First-principles data

With harmonic transition-state theory on rev-vdW-DF2, we obtain for the reaction Rh(C2H4)2(Cp)* → Rh(C2H4)2* + (Cp)* on Rh(111) precovered with 5.1 O per nm² (1.57 nm² cell) (remark: this method missed its lab check on clean surfaces' barriers; any barrier to entering the layer is left out; only an estimate, as no saddle converged; may be too fast, as any rise to the separated fragments isn't counted) a log₁₀ of the reaction probability per gas-surface collision at 300 °C, without blocking by the layer of -2.1.